DFT results

- Au3Al in Immm: HISS density of states N(E) averaged over approximately E_F ± 0.2 eV 0.191 states/eV per atom, average electron speed at the Fermi level 11.69 10⁵ m/s